Computed values

2H-WS2, uniaxially strained by +0.75% along [11-20] / PET-OMat-S+D3(BJ) (machine-learned potential) / strain energy per atom: 0.687 meV atom⁻¹ / σ (uniaxial, tension positive): 1.626 GPa